Simulation summary

A hydroxyl's O at interstitial H (charge +1) in amorphous InGaZnO4 quenched at 270 K/ps was studied in r²SCAN (remark: such values missed their lab check; a learned potential made the glass; some sites include a lasting rearrangement of the glass), where its mean absolute nuclear quadrupole coupling constant C_Q of oxygen-17 across 36 sites equals 5.56 MHz, its ¹⁷O NMR quadrupolar coupling magnitude abs(C_Q), lowest of 36 sites equals 2.76 MHz, its ¹⁷O NMR quadrupolar coupling magnitude abs(C_Q), highest of 36 sites equals 7.03 MHz, its ¹⁷O C_Q magnitude std. dev. (1σ, 36 sites) equals 0.95 MHz and its mean abs(C_Q) of ¹⁷O bonded to 2 In and 1 Zn (7 sites) equals 5.39 MHz.

The O atom (of those within 4 Å) whose 1s level changes most at an O vacancy (charge 0) in amorphous indium zinc oxide with an atomic In:Zn ratio of 1:1 was studied in LAK on r2SCAN geometries (remark: such values missed their lab check; a learned potential made the glass; some sites may ionize in a larger cell; some sites aren't minima in HSE06; some sites include a lasting rearrangement of the glass), where its mean absolute nuclear quadrupole coupling constant C_Q of oxygen-17 across 25 sites equals 2.35 MHz, its ¹⁷O NMR quadrupolar coupling magnitude abs(C_Q), lowest of 25 sites equals 1.08 MHz, its ¹⁷O NMR quadrupolar coupling magnitude abs(C_Q), highest of 25 sites equals 4.80 MHz, its ¹⁷O C_Q magnitude std. dev. (1σ, 25 sites) equals 0.78 MHz, its mean abs(C_Q) of ¹⁷O bonded to 2 In and 2 Zn (10 sites) equals 2.46 MHz and its mean abs(C_Q) of ¹⁷O bonded to 3 In and 1 Zn (3 sites) equals 1.57 MHz.

The O atom (of those within 4 Å) whose 1s level changes most at an O vacancy (charge 0) in amorphous indium gallium oxide with an atomic In:Ga ratio of 1:2 was studied in r²SCAN (remark: such values missed their lab check; a learned potential made the glass; some sites may ionize in a larger cell; some sites include a lasting rearrangement of the glass), where its mean absolute nuclear quadrupole coupling constant C_Q of oxygen-17 across 33 sites equals 4.67 MHz, its ¹⁷O NMR quadrupolar coupling magnitude abs(C_Q), lowest of 33 sites equals 1.71 MHz, its ¹⁷O NMR quadrupolar coupling magnitude abs(C_Q), highest of 33 sites equals 7.39 MHz, its ¹⁷O C_Q magnitude std. dev. (1σ, 33 sites) equals 1.32 MHz, its mean abs(C_Q) of ¹⁷O over 4 sites coordinated by 3 Ga equals 5.51 MHz and its mean abs(C_Q) of ¹⁷O bonded to 2 In and 1 Ga (9 sites) equals 4.51 MHz.

Within LAK on r2SCAN geometries, the O atom (of those within 4 Å) whose 1s level changes most at an O vacancy holding two H (charge 0) in amorphous In-Ga-Zn-O (In:Ga:Zn = 1:1:4) (remark: such values missed their lab check; a learned potential made the glass; some sites include a lasting rearrangement of the glass) is found to have a mean absolute nuclear quadrupole coupling constant C_Q of oxygen-17 across 6 sites of 2.38 MHz, a ¹⁷O NMR quadrupolar coupling magnitude abs(C_Q), lowest of 6 sites of 1.93 MHz, a ¹⁷O NMR quadrupolar coupling magnitude abs(C_Q), highest of 6 sites of 3.01 MHz and a ¹⁷O C_Q magnitude std. dev. (1σ, 6 sites) of 0.43 MHz.